DFT results

[PBEsol ΔSCF on r2SCAN+rVV10 geometries] bare (001) surface of C54-TiSi2, surface Si atom (bonded to 4 Ti and Si, and to In of the adsorbate; level with the adsorbate-free surface's top heavy atom; one of 2 alike) beside intact adsorbed InMe3, 0.64 nm⁻² coverage (remark: its lab check passed, but had no case like this; the thin slab distorts; the surface is metastable, as it has a lower form; at best metastable, as a reacted form is lower): core-level Si 2p3/2 binding energy (from the Fermi level, calibrated to one measured line) = 99.38 eV, core-level Si 2p3/2 binding-energy shift (relative to the substrate's own line) = 0.23 eV
[DFT (r2SCAN)] amorphous InGaZnO4 of low density (5.53 g/cm³), In atom (with a share of the trapped electrons; neighbours O at 2.14, 2.16 and 2.18 Å; nearest metal Zn at 2.54 Å; 2.04 Å from the defect) at an O vacancy holding one H (charge -1; as H on metal; the missing O was bonded to 2 In, 1 Ga and 1 Zn; nearest metals Zn at 1.6 Å, In at 2.0 Å, In at 2.7 Å, Ga at 3.3 Å and Zn at 3.4 Å) (remark: a learned potential made the glass; metals trap two of the electrons, and in HSE06 such forms are almost never as stable as charge +1; includes a lasting rearrangement of the glass): gain of s electrons in the atom's sphere (relative to the same atom without the defect) = 0.29
[ωB97M(2)//PBE0-D3(BJ)] gas-phase reaction [CaMe2]2 → 2 CaMe2 (remark: not checked against measurements): dissociation enthalpy at 298 K = 212.7 kJ/mol
[CCSD(T)//ωB97X-D3(BJ)] the gas-phase dissociative electron attachment e⁻ + SiOCl → SiCl + O⁻ (remark: not checked against measurements): thermochemical threshold energy at 0 K = 4.17 eV
[DD-PBE0 on r2SCAN geometries] an extra Al atom in amorphous Si2N2O, mean over cells' lowest sites (remark: not checked against measurements; a learned potential made the glass; charge or spin leaves the guest in some cells; the guest binds to a flaw of the glass in some cells): transition level above valence band (+1/0) = 3.47 eV
[transition-state theory on ωB97M(2)//PBE0-D3(BJ)] the gas-phase reaction LaEt3 → LaHEt2 + C2H4 (remark: not checked against measurements; the saddle lies below the separated products): log10 of the high-pressure rate constant in s⁻¹ (200 °C) = 3.9, log10 of the high-pressure rate constant in s⁻¹ (300 °C) = 5.6, log10 of the high-pressure rate constant in s⁻¹ (400 °C) = 6.8
[HSE06 on r2SCAN geometries] amorphous In2O3, O atom (bonded to 4 In; 3.13 Å from the defect) at an O vacancy holding two H (charge +2; as one H on metal and a hydroxyl; the missing O was bonded to 4 In; nearest metals In at 1.9 Å, In at 2.2 Å, In at 2.3 Å, In at 2.5 Å and In at 3.7 Å) (remark: such values missed their lab check; a learned potential made the glass): quadrupole coupling C_Q of ¹⁷O = -2.20 MHz
[RPBE//r2SCAN+rVV10] bare amorphous HfO2, reaction Hf(OCH3)* + CH3OH(g) → Hf(OCH3)2* + H* (on O) at a top Hf atom (originally bonded to 5 O), 1.19 nm² cell (remark: not checked against measurements; a state may be metastable; one patch of a glass that a learned potential made): reaction energy of the ligand's uptake = -0.47 eV
[HISS] Cl on O's site in amorphous In-Ga oxide (In:Ga = 3:1), at an O site originally bonded to Ga at 1.81 Å, Ga at 1.99 Å, In at 2.10 Å (remark: a learned potential made the glass; not checked against measurements; one site in one model): reaction energy of filling the O vacancy (negative if favourable) (from ½Cl2, charge 0 when empty and +1 when filled, Fermi level at the conduction band minimum) = -1.08 eV, reaction energy of filling the O vacancy (negative if favourable) (from ½Cl2, charge +2 when empty and +1 when filled, Fermi level at the conduction band minimum) = -1.29 eV
[DFT (r2SCAN)] alpha-gallium(III) oxide, Y substituting for Ga (YGa): Bader charge of the Y atom (defect charge 0) = 2.22 e
[LAK on r2SCAN geometries] a-InZnO (In:Zn = 1:2), O atom (bonded to 1 In and 2 Zn; to 2 In and 2 Zn without the defect; 3.48 Å from the defect) at interstitial H (charge -1; as a hydroxyl; nearest metals Zn at 2.3 Å, Zn at 2.4 Å, Zn at 2.5 Å, In at 2.8 Å and Zn at 3.0 Å) (remark: such values missed their lab check; a learned potential made the glass; metals trap two of the electrons, and in HSE06 such forms are almost never as stable as charge +1): quadrupole coupling C_Q of ¹⁷O = 3.19 MHz
[transition-state theory on r2SCAN+rVV10] hydroxylated m-ZrO2(-111) with 4.5 bridging OH/nm², tetrakis(dimethylamido)molybdenum adsorbed, 1.33 nm² of surface per supercell (remark: not checked against measurements; includes a rearrangement of the surface): Arrhenius activation energy of molecular desorption (250 °C) = 1.61 eV, log10 of the prefactor of molecular desorption in s⁻¹ (250 °C) = 22.5, log10 of the rate constant of molecular desorption in s⁻¹ (150 °C) = 3.2, log10 of the rate constant of molecular desorption in s⁻¹ (250 °C) = 6.9, log10 of the rate constant of molecular desorption in s⁻¹ (350 °C) = 9.4, log10 of the rate constant of molecular desorption in s⁻¹ (450 °C) = 11.2